{"formula": "the aqueous cleavage of the Si-H bond of Si(GeH3)F2-H (a cluster model of SiGe) by water", "case": "3 further explicit waters, in pure water, associative path", "xc": "DLPNO-CCSD(T)/CBS//B3LYP-D4 plus ωB97M-V/SMD solvation", "remark": "this method missed its lab check", "complexation free energy at 25 °C (reactant complex minus separated reactants) [kJ mol⁻¹]": 24.8, "free energy of activation from the separated reactants to the first transition state at 25 °C (Si–O bond formation with 2 hydrogen transfers) [kJ mol⁻¹]": 65.2, "Gibbs energy of the addition intermediate at 25 °C measured from the isolated reactants [kJ mol⁻¹]": 40.0, "Gibbs free energy ΔG at 25 °C of the second transition state, in which the Si–H bond breaks and hydrogen is transferred, referenced to infinitely separated reactants [kJ mol⁻¹]": 76.7, "ΔG(separated reactants → product complex) at 25 °C [kJ mol⁻¹]": -81.1}